compound  space group  case  method  remark  result  experiment
tetragonal Al4GeP3  P-4m2, #115  (101) face  DFT-PBEsol  -  E_surf 0.9 J/m2  -
trigonal NiPd2Sn6  P-3m1, #164  -  DFT-r2SCAN  -  net spin moment 0.0 μB per atom  -
Y8HfN8F2  C2/m  -  r²SCAN+rVV10  -  net spin moment 0.0 μB per atom  -
hexagonal BaTiO3  P63/mmc  -  DFT-r2SCAN  -  enthalpy of formation -3.4 eV per atom  BaTiO3 (P4mm): formation enthalpy = -1659.8 kJ/mol (298 K)
orthorhombic Nd2Bi2Ti3O12  Aea2, #41  -  HSE06 with spin-orbit coupling where it matters, over all directions  without spin-orbit coupling  electron effective mass m* 0.82 m₀  -
trigonal GdHf16V(CN2)9N18  P3m1, #156  -  DFT-r2SCAN  the magnetic order is undecided  largest atomic magnetic moment 6.82 Bohr magnetons; μ_0M 0.10 T; energy of the lowest non-ferromagnetic order relative to the ferromagnetic state 0.0 meV per magnetic atom  -
rhombohedral Sr3LuInO6  R-3c, #167  (12-32) face  DFT-r2SCAN  -  E_surf 1.2 J/m2  -
rhombohedral LiSrCo25Ni15Al4B12  R3m, #160  -  DFT-r2SCAN  -  enthalpy of formation -0.2 eV per atom  -